Calculated properties

| Compound | Symmetry | System | Functional | Remark | Result |
|---|---|---|---|---|---|
| Pt2S3 (platinum sesquisulfide) | R-3m, rhombohedral | - | HSE06 with spin–orbit coupling | - | electrical conductivity per relaxation time σ/τ of the undoped material at 300 K 190 ×10¹⁸ per Ω m s; electrical conductivity per relaxation time σ/τ of the undoped material at 600 K 190 ×10¹⁸ per Ω m s; electrical conductivity per relaxation time σ/τ of the undoped material at 900 K 190 ×10¹⁸ per Ω m s |
| RhSi3P2 | P1, triclinic | - | DFT (r2SCAN) | signs depend on the cell's orientation | piezoelectric modulus e21 0.12 C/m²; piezoelectric modulus e22 -0.11 C/m²; piezoelectric modulus e23 0.02 C/m²; piezoelectric modulus e24 0.05 C/m²; piezoelectric modulus e25 -0.03 C/m²; piezoelectric modulus e26 0.02 C/m² |
| Ca3Ga4O9 | Cmm2 | - | DFT (r2SCAN) | signs depend on the cell's orientation | frequency-doubling coefficient d32 -0.59 pm/V; frequency-doubling coefficient d33 0.58 pm/V; frequency-doubling coefficient d31 -0.10 pm/V |
| LaGaOS2 | Pbcm, orthorhombic | - | DFT (r2SCAN) | - | phonon contribution to the Helmholtz free energy (T = 50 K) 46 meV per atom; phonon contribution to the Helmholtz free energy (T = 100 K) 43 meV per atom; phonon contribution to the Helmholtz free energy (T = 200 K) 28 meV per atom; phonon contribution to the Helmholtz free energy (T = 298 K) 4 meV per atom; phonon contribution to the Helmholtz free energy (T = 600 K) -109 meV per atom; phonon contribution to the Helmholtz free energy (T = 1000 K) -317 meV per atom |
| Ga4Sb3As | I-42m | electrons | r2SCAN with spin–orbit coupling | The undoped crystal's own electrons and holes change the coefficient by 10 μV/K or more up to 10¹⁸ per cm³ at 600 K and up to 10¹⁹ at 900 K, and the second set's often at heavier doping and lower temperature too. Those values hang on the gap, and on giving electrons and holes the same relaxation time. r2SCAN usually makes a gap too narrow. HSE06 gives these bands a gap of 0.73 eV | maximum power factor divided by relaxation time at 300 K 5.5 ×10¹⁰ W/(m K² s); maximum power factor divided by relaxation time at 600 K 23 ×10¹⁰ W/(m K² s); maximum power factor divided by relaxation time at 900 K 50 ×10¹⁰ W/(m K² s) |
| PtSeS | C2/m, monoclinic | - | r2SCAN+rVV10 | - | phonon contribution to the Helmholtz free energy (T = 50 K) 38 meV per atom; phonon contribution to the Helmholtz free energy (T = 100 K) 35 meV per atom; phonon contribution to the Helmholtz free energy (T = 200 K) 20 meV per atom; phonon contribution to the Helmholtz free energy (T = 298 K) -6 meV per atom; phonon contribution to the Helmholtz free energy (T = 600 K) -126 meV per atom; phonon contribution to the Helmholtz free energy (T = 1000 K) -344 meV per atom |
| Sr4As2O | I4/mmm, tetragonal | free carriers (electrons) | r2SCAN with spin–orbit coupling | - | S at carrier concentration 1e+18 cm⁻³ and T = 900 K -508 μV/K; S at carrier concentration 1e+19 cm⁻³ and T = 900 K -312 μV/K; S at carrier concentration 1e+20 cm⁻³ and T = 900 K -140 μV/K |
| SnO2 (tin dioxide) | Pbcn, orthorhombic | holes | r2SCAN with spin–orbit coupling | - | S at carrier concentration 1e+18 cm⁻³ and T = 600 K 740 μV/K; S at carrier concentration 1e+19 cm⁻³ and T = 600 K 542 μV/K; S at carrier concentration 1e+20 cm⁻³ and T = 600 K 344 μV/K; S at carrier concentration 1e+21 cm⁻³ and T = 600 K 153 μV/K |
| MgHfNi2Bi2 | I-42d, tetragonal | free carriers (electrons) | r2SCAN with spin–orbit coupling | The undoped crystal's own electrons and holes change the coefficient by 10 μV/K or more up to 10¹⁸ per cm³ at 300 K, up to 10²⁰ at 600 K and up to 10²⁰ at 900 K, and the second set's often at heavier doping and lower temperature too. Those values, of which some even have their sign reversed, hang on the gap, and on giving electrons and holes the same relaxation time. HSE06 gives these bands a gap of 0.26 eV | S at carrier concentration 1e+18 cm⁻³ and T = 600 K 18 μV/K; S at carrier concentration 1e+19 cm⁻³ and T = 600 K -121 μV/K; S at carrier concentration 1e+20 cm⁻³ and T = 600 K -297 μV/K; S at carrier concentration 1e+21 cm⁻³ and T = 600 K -135 μV/K |
| LiBaMnO3 | Cmcm, orthorhombic | at a temperature of 300 K | r2SCAN+U | - | a-axis κ_ph within one 100 nm crystallite 2.2 W/m·K; single-grain lattice thermal conductivity κ_l (b axis, 100 nm grain) 1.6 W/m·K; lattice thermal conductivity along the c axis within a single 100 nm grain 4.3 W/m·K |
| MnTiS3 | R-3, rhombohedral | - | r2SCAN and HSE06 | - | electronic contribution to the dielectric constant 12.0; vibrational part of the static dielectric constant 28.5; RI 3.46; double refraction 0.069; below-gap reflectance 0.304; electronic part of the polarisability (α_el) 17.3 Å³ per formula unit |
| PbZrO4 | I41/a | holes | r2SCAN with spin–orbit coupling | - | S at carrier concentration 1e+18 cm⁻³ and T = 600 K 812 μV/K; S at carrier concentration 1e+19 cm⁻³ and T = 600 K 614 μV/K; S at carrier concentration 1e+20 cm⁻³ and T = 600 K 418 μV/K; S at carrier concentration 1e+21 cm⁻³ and T = 600 K 239 μV/K |
| MgGa4O7 | C2/c, monoclinic | - | DFT (r2SCAN) | - | largest phonon frequency in the Brillouin zone 824 1/cm; highest zone-centre LO frequency 824 1/cm; phonon band center 391 1/cm; Debye temperature from the mean phonon frequency 751 K; largest phonon band gap 92 1/cm; vibrational energy at 0 K 72.8 meV per atom |
| BiAlS3 | P21/c, monoclinic | free carriers (electrons) | r2SCAN with spin–orbit coupling | - | maximum power factor divided by relaxation time at 300 K 9.9 ×10¹⁰ W/(m K² s); maximum power factor divided by relaxation time at 600 K 14 ×10¹⁰ W/(m K² s); maximum power factor divided by relaxation time at 900 K 15 ×10¹⁰ W/(m K² s) |
| BaIn2P2 | P21/m, monoclinic | at a temperature of 300 K | r2SCAN+rVV10 | - | lattice thermal conductivity 3.1 W/m·K; lattice thermal conductivity κ_pure of isotopically pure material 3.1 W/m·K; lattice thermal conductivity including grain-boundary scattering (100 nm grains) 2.1 W/m·K; phonon thermal diffusivity 2.2 mm²/s; constant-volume volumetric heat capacity ρc_v 1.43 MJ/(m³ K); anharmonic phonon linewidth as a percentage of phonon frequency (weighted by heat capacity) 0.97 |
| BaHgO2 | R-3m, rhombohedral | - | DFT (r2SCAN) | - | distance between the nearest mercury and oxygen atoms 1.96 angstrom; distance between the nearest barium and oxygen atoms 2.70 angstrom |
| Tl3BSe3 | P21/m, monoclinic | free carriers (electrons) | r2SCAN with spin–orbit coupling | The undoped crystal's own electrons and holes change the coefficient by 10 μV/K or more up to 10¹⁸ per cm³ at 900 K, and the second set's often at heavier doping and lower temperature too. Those values hang on the gap, and on giving electrons and holes the same relaxation time. r2SCAN usually makes a gap too narrow. HSE06 gives these bands a gap of 1.10 eV | S at carrier concentration 1e+18 cm⁻³ and T = 900 K -527 μV/K; S at carrier concentration 1e+19 cm⁻³ and T = 900 K -448 μV/K; S at carrier concentration 1e+20 cm⁻³ and T = 900 K -254 μV/K; S at carrier concentration 1e+21 cm⁻³ and T = 900 K -88 μV/K |
| Sr2FeAl3O8 | P21, monoclinic | at a temperature of 300 K | r2SCAN+U | - | upper cut-off frequency enclosing 50% of the integrated spectral thermal conductivity κ(ω) 45 1/cm; upper cut-off frequency enclosing 90% of the integrated spectral thermal conductivity κ(ω) 228 1/cm |
| Rb2WS4 (rubidium tetrathiotungstate) | Pnma, orthorhombic | - | r2SCAN+rVV10 | - | c_v at 298 K 0.330 kJ/(kg K) |
| CaGe2 (calcium digermanide) | P63mc, hexagonal | free carriers (electrons) | r2SCAN with spin–orbit coupling | The undoped crystal's own electrons and holes change the coefficient by 10 μV/K or more up to 10²¹ per cm³ at 300 K, up to 10²¹ at 600 K and up to 10²¹ at 900 K, and the second set's often at heavier doping and lower temperature too. Those values hang on the overlap, and on giving electrons and holes the same relaxation time. r2SCAN can close a real gap. HSE06 gives these bands no gap | S at carrier concentration 1e+18 cm⁻³ and T = 300 K -42 μV/K; S at carrier concentration 1e+19 cm⁻³ and T = 300 K -42 μV/K; S at carrier concentration 1e+20 cm⁻³ and T = 300 K -44 μV/K; S at carrier concentration 1e+21 cm⁻³ and T = 300 K -37 μV/K |
| PNF2 | Cmc21, orthorhombic | holes | HSE06 with spin–orbit coupling | - | S at carrier concentration 1e+18 cm⁻³ and T = 900 K 880 μV/K; S at carrier concentration 1e+19 cm⁻³ and T = 900 K 682 μV/K; S at carrier concentration 1e+20 cm⁻³ and T = 900 K 483 μV/K; S at carrier concentration 1e+21 cm⁻³ and T = 900 K 284 μV/K |
| Ti3Ni4Bi4 | I-42m, tetragonal | at a temperature of 300 K | DFT (r2SCAN) | - | median free path ℓ of the phonons that carry heat 110 nm; median group velocity of heat-carrying phonons 2.2 km s⁻¹; median τ_ph (heat carriers) 50 ps |
| Ca3Pd2 | R-3 | - | DFT (r2SCAN) | - | plasma frequency ω_p 2.7 eV; RMS Fermi speed 0.44 ×10⁶ m/s; spin-summed Fermi-level DOS 0.37 per eV per atom; electron-phonon coupling parameter λ_ep 0.13; transport electron-phonon coupling constant 0.13; phonon energy at 50% of the integrated transport EPC strength λ_tr 10 meV |
| PtP2O7 (platinum pyrophosphate) | P-1, triclinic | - | DFT (r2SCAN) | - | electronic contribution to the dielectric constant 3.82; vibrational part of the static dielectric constant 2.41; RI 1.95; double refraction 0.210; below-gap reflectance 0.104; electronic part of the polarisability (α_el) 14.3 Å³ per formula unit |